First-principles data

Task: estimate the r2SCAN meta-GGA result for the InTeS2(0001) surface (space group #166).
Answer: r2SCAN-calculated energy of nondissociative adsorption of H2 -0.18 eV